ScCo$_{3}$B$_{2}$ (P6/mmm, #191)
functional: PBEsol+DMFT
maximum PM-phase persistent d-shell moment: 0.112 Bohr magnetons
highest instantaneous on-site magnetic moment of the d electrons: 1.409 Bohr magnetons
quasiparticle mass enhancement: 1.302

Sc$_{2}$Ru$_{3}$Al (Cmmm, #65)
functional: PBEsol+DMFT
maximum PM-phase persistent d-shell moment: 0.125 Bohr magnetons
highest instantaneous on-site magnetic moment of the d electrons: 1.433 Bohr magnetons
quasiparticle mass enhancement: 1.157

Ba$_{2}$MnTeO$_{6}$ (Fm-3m, #225)
functional: PBEsol+DMFT
remark: not the ground state
maximum PM-phase persistent d-shell moment: 4.805 Bohr magnetons
highest instantaneous on-site magnetic moment of the d electrons: 4.825 Bohr magnetons

MnIr3 (P4/mmm), +2.25% biaxial strain in the (110) plane, other dimensions held
functional: PBEsol+DMFT
remark: not the ground state
maximum PM-phase persistent d-shell moment: 2.094 Bohr magnetons
highest instantaneous on-site magnetic moment of the d electrons: 2.813 Bohr magnetons

CoPt4Ni (P4/mmm), +2.25% uniaxial strain along [100]
functional: PBEsol+DMFT
maximum PM-phase persistent d-shell moment: 1.335 Bohr magnetons
highest instantaneous on-site magnetic moment of the d electrons: 1.806 Bohr magnetons
quasiparticle mass enhancement: 2.115

Pt4Pd6LiAu (I4/mmm)
functional: PBEsol+DMFT
maximum PM-phase persistent d-shell moment: 0.109 Bohr magnetons
highest instantaneous on-site magnetic moment of the d electrons: 0.784 Bohr magnetons
quasiparticle mass enhancement: 1.072

CoPt$_{3}$ (C2/m, #12), (001) biaxial strain, ε = +1.2%
functional: PBEsol+DMFT
maximum PM-phase persistent d-shell moment: 1.740 Bohr magnetons
highest instantaneous on-site magnetic moment of the d electrons: 1.961 Bohr magnetons
quasiparticle mass enhancement: 3.392

Heusler TaNi$_{2}$Al, (001) biaxial strain, ε = -0.5%
functional: PBEsol+DMFT
maximum PM-phase persistent d-shell moment: 0.062 Bohr magnetons
highest instantaneous on-site magnetic moment of the d electrons: 1.018 Bohr magnetons
quasiparticle mass enhancement: 1.192